Formula & Case & Functional & Remark & Initial-state Zn 1s core-level binding energy shift relative to the Zn average in the defect-free film [eV] & Zn 1s binding energy shift in the initial-state approximation, relative to the same atom without the defect [eV] \\
\hline
amorphous InGaZnO4 & Zn atom (bonded to 5 O; 2.88 Å from the defect) at interstitial H (charge -1; as a hydroxyl; nearest metals Zn at 2.4 Å, Zn at 2.4 Å, Zn at 2.4 Å, Zn at 2.9 Å and Zn at 3.0 Å) & r2SCAN & not checked against measurements; a learned potential made the glass; metals trap two of the electrons, and in HSE06 such forms are almost never as stable as charge +1; includes a lasting rearrangement of the glass; without the cell's charged background, about 0.2 eV higher per unit of positive charge; with the core hole its sign may differ & -0.24 & -0.26 \\